## gaseous Cu(NH2), name: amidocopper
ωB97M-V//ωB97X-D3(BJ) results
Cu 4s character of the added electron's orbital in the geometry-optimised anion: 65 %
N 2p character of the added electron's orbital in the geometry-optimised anion: 11 %
Cu 3d character of the added electron's orbital in the geometry-optimised anion: 5 %
proportion of the added electron's orbital lying outside the occupied shells of the free atoms at the optimized anion geometry: 17 %
root-mean-square radius of the excess electron's orbital at the optimized anion geometry: 2.5 Å

## gaseous CuCl, name: copper monochloride
ωB97M-V//ωB97X-D3(BJ) results
Cu 4s character of the added electron's orbital in the geometry-optimised anion: 72 %
Cl 3p character of the added electron's orbital in the geometry-optimised anion: 9 %
proportion of the added electron's orbital lying outside the occupied shells of the free atoms at the optimized anion geometry: 14 %
root-mean-square radius of the excess electron's orbital at the optimized anion geometry: 2.2 Å